First-principles data

compound; case; theory; remark; passivation reaction energy referenced to H2 molecules, with the Fermi level at mid-gap of amorphous InGaZn4O7 (negative = exothermic) [eV]
C on O's site with added H near the interface of amorphous HfO2 on amorphous InGaZn4O7; 3.7 Å into the amorphous InGaZn4O7 from interface 1; HISS; "one site in one model; includes a wider rearrangement of the stack; an unsure charge correction; the passivant doesn't stay bonded at the defect; not checked against measurements"; -2.47